1. TiVCrB2 (P42/mnm): DFT (r2SCAN) bulk modulus B_0 258 GPa
2. tetragonal Gd2AgAu2 (#107): DFT (r2SCAN) bulk modulus B_0 89 GPa
3. β-V2O5 (P21/m): r²SCAN+rVV10 bulk modulus B_0 66 GPa; vs observed: V2O5 (Pmmn): bulk modulus 50 GPa
4. hexagonal ScTaVB6 (#183): DFT (r2SCAN) bulk modulus B_0 262 GPa